First-principles data

α-quartz SiO2(0001) with 9.7 geminal silanols per nm², etch step (*O)2SiF2 + HCl(g) + NH3(g) → (*O)SiClF2 + *OH + NH3(g) (HCl breaking the Si-O back bond, with NH3 as the proton's relay), 1.44 nm² cell
functional: HSE06-D3(BJ)//r2SCAN+rVV10 with a ωB97M-V cluster correction
remark: r2SCAN+rVV10 missed its lab check on barriers; a higher saddle may lie on the way; the saddle covers only a later part of the step; the saddle covers only part of the step
reverse activation barrier with respect to the adsorbed final state: 0.20 eV

•Ga≡N3 defect near the SiO₂/GaN(11̄00) interface, 0.7 Å into the GaN from interface 2, total charge +1, reaction: Ga-H + H on an anion → bare Ga + H2
functional: DFT-r2SCAN
remark: one path at one site in one model; not checked against measurements
reverse barrier: 0.28 eV

otherwise adsorbate-free Si(001)-(2×1), reaction CH2* → CH* + H* (decomposition of an adsorbed fragment; the group's H moves to a surface Si atom that is two bonds from its site) bridging the two atoms of one dimer (Si and Si), slab model with a 2.36 nm² lateral cell
functional: RPBE//r2SCAN+rVV10
remark: r2SCAN+rVV10 missed its lab check on barriers
reverse barrier: 1.35 eV

GaN(0001) with F:Ga(top) = 3:4, etch step *GaF + *N + HF(g) + H2O(g) → *GaF-F + *N-H + H2O(g), where F is shared with Ga (HF splitting its H-F bond over GaF and N, with H2O as the proton's relay), initial d(N–Ga) = 1.95, 1.97, 1.98, 1.99 Å at one N site, 1.05 nm² supercell
functional: HSE06-D3(BJ)//r2SCAN+rVV10
remark: not checked against measurements; a barrierless path may exist; a higher saddle may lie on the way; a lower path may exist; other bonds change too; the barrier may be largely the molecule's release from another site; the polar slab has an unscreened field; the product isn't quite the equation's; the saddle covers only a later part of the step; the saddle covers only part of the step
reverse barrier height referenced to the adsorbed products: 1.31 eV

a-Al₂O₃ surface, no adsorbates, ligand transfer O* + TiF4 → O-TiF3* + F*, which hands F to a top Al atom (originally bonded to 3 O), periodic surface cell, 1.11 nm² in area
functional: RPBE//r2SCAN+rVV10
remark: not checked against measurements; a higher saddle may lie on the way; includes a rearrangement of the surface; one patch of a glass that a learned potential made
reverse barrier: 0.68 eV

amorphous Si₂N₂O with surface concentrations [NH₂] = 1.7 nm⁻², [OH] = 3.4 nm⁻² and [NH] = 3.4 nm⁻², etch step (*NH)(*O)SiF2 + HF(g) + HF(g) → (*NH)SiF3 + *OH + HF(g) (HF breaking the Si-O back bond, with a second HF as the proton's relay; once the site has reacted with 1 HF), the Si atom with initial neighbours F 1.58 Å, F 1.60 Å, O 1.62 Å, N 1.68 Å, cleaving its 1.62 Å bond, 1.18 nm² slab cell
functional: rev-vdW-DF2//r2SCAN+rVV10
remark: r2SCAN+rVV10 missed its lab check on barriers; a higher saddle may lie on the way; its edge-sharing tetrahedra may be unusually reactive; one patch of a glass that a learned potential made; one site of one small amorphous model; the saddle covers only a later part of the step; the saddle covers only part of the step; the surface is metastable, as it has a lower form
reverse activation barrier with respect to the adsorbed final state: 1.21 eV

Si₂Ge≡Si• centre near the interface of SiO₂ on Si₀.₇₅Ge₀.₂₅(110) pseudomorphically strained to Si, 0.8 Å into the Si0.75Ge0.25 from interface 2, total charge 0, reaction: Si-H → bare Si + H in a nearby bond
functional: RPBE
remark: one path at one site in one model; the climb out of an intermediate well exceeds this barrier; more than one step, with one saddle converged; the products have a lower arrangement; the same calculation in HSE06 missed its lab check
reverse barrier: 0.52 eV

Ge dangling bond with three Ge back-bonds in the near-interface region of Ge(001) covered by Al₂O₃, 0.6 Å into the Ge from interface 2, the lower (001) face of Ge against Al2O3, total charge -1, reaction: Ge-H + H in a bond of the channel → bare Ge + H2
functional: DFT-r2SCAN
remark: one path at one site in one model; the bonds that change differ from those named; the products have a lower arrangement; not checked against measurements
reverse barrier: 1.10 eV
reaction energy ΔE_r (E_FS − E_IS): -0.56 eV

threefold-coordinated Si atom with one dangling bond and three O neighbours, near the interface between SiO₂ and Si(001), 3.1 Å into the amorphous SiO2 from interface 1, total charge 0, reaction: Si• + HF → Si-F + H
functional: RPBE
remark: one path at one site in one model; the products have a lower arrangement; not checked against measurements
reverse barrier: 1.37 eV
reaction energy ΔE_r (E_FS − E_IS): -0.58 eV

β-Si₃N₄(0001) with surface group densities of 6.0 nm⁻² for NH₂ and 6.0 nm⁻² for NH, etch step (*N)2ZrF2 + HF(g) → (*N)ZrF3 + *NH (HF breaking the Zr-N back bond; once the site has reacted with 1 HF; Zr in place of the reacting Si atom; the site also has a dative bond to *NH; the site also has a dative bond to *NH2), simulation box with 1.50 nm² in-plane area
functional: RPBE//r2SCAN+rVV10
remark: r2SCAN+rVV10 missed its lab check on barriers; a higher saddle may lie on the way; the saddle covers only a later part of the step; the saddle covers only part of the step; the saddle may be that of another motion
reverse barrier: 0.82 eV

Al-adatom-stabilized clean AlN(0001)-(2×2) surface, reaction AlCl3(g) → AlCl2* + Cl* (dissociative adsorption; AlCl2 goes to the Al adatom and Cl to the Al rest atom) at an adatom and the nearest rest atom (bare Al and bare Al), slab model with a 1.00 nm² lateral cell
functional: HSE06-D3(BJ)//r2SCAN+rVV10
remark: r2SCAN+rVV10 missed its lab check on barriers; a barrierless path may exist; a lower path may exist; one fragment hasn't reached its own site; other bonds change too; the saddle may be that of another motion
reverse barrier: 0.87 eV

Ge dangling bond with mixed back-bonding (two Si, one Ge) near SiO₂-covered relaxed Si₀.₅Ge₀.₅(001), 1.4 Å into the Si0.5Ge0.5 from interface 1, total charge 0, reaction: Ge-Cl + H2O → Ge-OH + HCl
functional: DFT-HSE06
remark: one path at one site in one model; the climb out of an intermediate well exceeds this barrier; more than one step, with one saddle converged; not checked against measurements
reverse barrier: 0.09 eV

threefold-coordinated Ge atom with one dangling bond and three O neighbours, near the interface between GeO₂ and Ge(001), 3.7 Å into the amorphous GeO2 from interface 2, total charge 0, reaction: Ge-H + HCl → Ge-Cl + H2
functional: RPBE
remark: one path at one site in one model; an end point may not be fully relaxed; not checked against measurements
reverse barrier: 1.66 eV

an O vacancy near the interface of SiO2 on the polar faces of 4H-SiC (model 4), 3.3 Å into the amorphous SiO2 from interface 1, the Si face, (0001), of 4H-SiC against SiO2, total charge 0, reaction: Si-Si + a free H atom → Si• + H-Si, or a bridge of H
functional: DFT-HSE06
remark: one path at one site in one model; may include a change elsewhere in the stack; not checked against measurements
reverse barrier: 2.26 eV

missing O atom near the interface of amorphous HfO₂ with amorphous SiO₂, atomistic model 2, 1.0 Å into the amorphous HfO2 from interface 1, total charge +2, reaction: H in the O vacancy + H on a nearby anion → the vacancy + H2
functional: DFT-HSE06
remark: one path at one site in one model; not checked against measurements
reverse barrier: 0.16 eV

regular Si-O bond near the interface of SiO2 on relaxed Si0.25Ge0.75(001), 0.4 Å into the Si0.25Ge0.75 from interface 1, total charge 0, reaction: Si-O + H2 → Si-H + H-O
functional: RPBE
remark: one path at one site in one model; the products have a lower arrangement; not checked against measurements
reverse barrier: 0.72 eV
reaction energy ΔE_r (E_FS − E_IS): 1.29 eV

HfF₄(100), ligand transfer F* + SiCl4 → Cl* + SiFCl3, which hands Cl to a top Hf atom (originally bonded to 6 F; already with 2 Cl in place of as many F), periodic surface cell, 1.52 nm² in area
functional: rev-vdW-DF2//r2SCAN+rVV10
remark: r2SCAN+rVV10 missed its lab check on barriers; other bonds change too
reverse barrier height referenced to the adsorbed products: 1.34 eV

V_O defect in the interface region of HfO₂ on Si(001), 6.5 Å into the amorphous HfO2 from interface 1, the upper (001) face of Si against HfO2, total charge 0, reaction: the O vacancy + H2 → 2 H on its cations
functional: r2SCAN+rVV10
remark: one path at one site in one model; the H2 is bound to the site; a doubtful saddle; no saddle lies above both ends; not checked against measurements
reverse barrier: 1.94 eV

otherwise hydrogen-terminated Ge(001) 2x1 surface, reaction Si3H8(g) → Si2H5* + SiH3* (dissociative adsorption; Si2H5 goes to the Ge atom and SiH3 to the Sn atom) at the two atoms of one dimer (bare Ge and bare Sn), slab model with a 2.56 nm² lateral cell
functional: RPBE//r2SCAN+rVV10
remark: r2SCAN+rVV10 missed its lab check on barriers; one fragment hasn't reached its own site; other bonds change too
reverse barrier: 0.11 eV

bare β-Ga2O3(010), reaction TiCl4 → TiCl3* + Cl* (dissociative adsorption), 1.37 nm² cell
functional: ωB97M-V//r2SCAN+rVV10
remark: r2SCAN+rVV10 missed its lab check on barriers; a higher saddle may lie on the way; a lower path may exist; other bonds change too; the saddle covers only a later part of the step; the saddle covers only part of the step
reverse barrier: 0.58 eV

fluorinated anatase TiO2(001), with 4.7 terminal F per nm², etch step *TiF + HCl(g) → *TiF-Cl + H (on 1 O) (HCl splitting its H-Cl bond), 1.28 nm² cell
functional: r2SCAN+rVV10
remark: not checked against measurements; a higher saddle may lie on the way; the saddle covers only a later part of the step; the saddle covers only part of the step
reverse barrier: 0.70 eV

Ge(111), with one Cl on each top Ge atom, etch step F(g) → F (on the site's own Ge), with none of the surface's bonds parted (the first reaction of F• near the Ge-Ge back bond of (*Ge)3GeCl), 1.25 nm² cell
functional: r2SCAN+rVV10
remark: this method missed its lab check on barriers; a barrierless path may exist; a state is metallic, and so sensitive to the k-mesh; another bond may react more easily; semilocal DFT tends to lower or remove radicals' barriers; the etchant has already bound at the start; the saddle covers only part of the step; the saddle may be that of another motion
reverse barrier: 0.14 eV